DFT results

crystal & symmetry & theory & mean electron effective mass [m_e] \\
\hline
Mg$_2$Te$_3$O$_8$ & C2/c & r²SCAN, without spin-orbit coupling, over all directions & 2.17 \\
alpha-tristrontium phosphate & R$\bar{3}$m & r²SCAN, without spin-orbit coupling, over all directions & 0.47 \\
Al$_2$GeSe & I$\bar{4}$2d & HSE06 with spin-orbit coupling where it matters, over all directions & 0.40 \\
PbTi3O7 & P21/m & HSE06 with spin-orbit coupling where it matters, over all directions & 3.36 \\
Sc3In5O12 & Ia-3d & r²SCAN, without spin-orbit coupling, over all directions & 0.33 \\
lutetium orthoarsenate (LuAsO$_4$) & I4$_1$/amd & r2SCAN meta-GGA & 0.44 \\
Ag3VO4 & I-42m & r²SCAN, without spin-orbit coupling, over all directions & 0.68 \\
ZnCaO$_2$ & Pnma & r²SCAN, without spin-orbit coupling, over all directions & 0.38 \\